According to r²SCAN, La$_{3}$Co$_{4}$Ge$_{2}$Si$_{2}$ [I4/mmm] has a largest site-resolved magnetic moment of 1.11 Bohr magnetons, a μ_0M_s of 0.00 T, an unsigned degree of spin polarisation at E$_{F}$ of 0.0 % and an energetic preference for ferromagnetism over the lowest-lying alternative ordering of -12 meV per magnetic atom. At the r²SCAN level, CoPt$_{4}$CuAl$_{2}$ intermetallic [I4/mmm] shows a largest site-resolved magnetic moment of 2.02 Bohr magnetons, a μ_0M_s of 0.00 T, an unsigned degree of spin polarisation at E$_{F}$ of 0.0 % and an energetic preference for ferromagnetism over the lowest-lying alternative ordering of -53 meV per magnetic atom. According to r2SCAN+rVV10, PaN$_{2}$ (protactinium nitride) [Fm$\bar{3}$m] (remark: the magnetic order is undecided) has a largest site-resolved magnetic moment of 0.29 Bohr magnetons, a μ_0M_s of 0.18 T, an unsigned degree of spin polarisation at E$_{F}$ of 9 % and an energetic preference for ferromagnetism over the lowest-lying alternative ordering of 3 meV per magnetic atom. According to r²SCAN, MnFeSb (manganese iron antimonide) [P4/nmm] has a largest site-resolved magnetic moment of 4.15 Bohr magnetons, a μ_0M_s of 0.00 T, an unsigned degree of spin polarisation at E$_{F}$ of 0.0 % and an energetic preference for ferromagnetism over the lowest-lying alternative ordering of -57 meV per magnetic atom. At the r²SCAN level, Bi$_{2}$MnO$_{6}$ (bismuth manganese oxide) [P312] shows a largest site-resolved magnetic moment of 2.48 Bohr magnetons, a μ_0M_s of 0.00 T and an energetic preference for ferromagnetism over the lowest-lying alternative ordering of -16 meV per magnetic atom. According to r²SCAN, delafossite YbAgO$_{2}$ (remark: the magnetic order is undecided) has a largest site-resolved magnetic moment of 0.90 Bohr magnetons, a μ_0M_s of 0.00 T and an energetic preference for ferromagnetism over the lowest-lying alternative ordering of 0.0 meV per magnetic atom. At the r²SCAN level, PaIr$_{3}$B$_{2}$ (protactinium iridium boride) [C2/m] shows a largest site-resolved magnetic moment of 0.46 Bohr magnetons, a μ_0M_s of 0.00 T, an unsigned degree of spin polarisation at E$_{F}$ of 0.0 % and an energetic preference for ferromagnetism over the lowest-lying alternative ordering of -1016 meV per magnetic atom. At the r²SCAN level, ZnIrF$_{6}$ (zinc iridium fluoride) [R$\bar{3}$] (remark: the magnetic order is undecided) shows a largest site-resolved magnetic moment of 0.52 Bohr magnetons, a μ_0M_s of 0.12 T and an energetic preference for ferromagnetism over the lowest-lying alternative ordering of 0.0 meV per magnetic atom. At the r²SCAN level, Cr$_{2}$RuC$_{2}$ (chromium ruthenium carbide) [Cmcm] shows a largest site-resolved magnetic moment of 1.37 Bohr magnetons, a μ_0M_s of 0.00 T, an unsigned degree of spin polarisation at E$_{F}$ of 0.0 % and an energetic preference for ferromagnetism over the lowest-lying alternative ordering of -119 meV per magnetic atom. According to r²SCAN, CrFeP$_{2}$ (chromium iron phosphide) [Pmc2$_{1}$] has a largest site-resolved magnetic moment of 1.58 Bohr magnetons, a μ_0M_s of 0.00 T, an unsigned degree of spin polarisation at E$_{F}$ of 0.0 % and an energetic preference for ferromagnetism over the lowest-lying alternative ordering of -27 meV per magnetic atom. According to r2SCAN+rVV10, CdI2-type vanadium diiodide has a largest site-resolved magnetic moment of 2.63 Bohr magnetons, a μ_0M_s of 0.00 T and an energetic preference for ferromagnetism over the lowest-lying alternative ordering of -7 meV per magnetic atom. According to r²SCAN, TiNi2P2 [P-3m1] has a largest site-resolved magnetic moment of 0.13 Bohr magnetons, a μ_0M_s of 0.06 T and an unsigned degree of spin polarisation at E$_{F}$ of 0.0 %. According to r²SCAN, CmNiSi$_{3}$ [I4mm] has a largest site-resolved magnetic moment of 6.75 Bohr magnetons, a μ_0M_s of 1.00 T, an unsigned degree of spin polarisation at E$_{F}$ of 21 % and an energetic preference for ferromagnetism over the lowest-lying alternative ordering of 9 meV per magnetic atom. According to r²SCAN, Ni$_{6}$InSb (nickel indium antimonide) [P4/mmm] (remark: the magnetic order is undecided) has a largest site-resolved magnetic moment of 0.07 Bohr magnetons, a μ_0M_s of 0.03 T, an unsigned degree of spin polarisation at E$_{F}$ of 41 % and an energetic preference for ferromagnetism over the lowest-lying alternative ordering of 0.0 meV per magnetic atom. At the r²SCAN level, PbFCl-type EuOCl [P4/nmm] (remark: the magnetic order is undecided) shows a largest site-resolved magnetic moment of 6.00 Bohr magnetons, a μ_0M_s of 1.31 T, an unsigned degree of spin polarisation at E$_{F}$ of 100 % and an energetic preference for ferromagnetism over the lowest-lying alternative ordering of 1 meV per magnetic atom. According to r²SCAN, CoAs (cobalt arsenide) [Pnma] has a largest site-resolved magnetic moment of 0.38 Bohr magnetons, a μ_0M_s of 0.15 T, an unsigned degree of spin polarisation at E$_{F}$ of 48 % and an energetic preference for ferromagnetism over the lowest-lying alternative ordering of 11 meV per magnetic atom.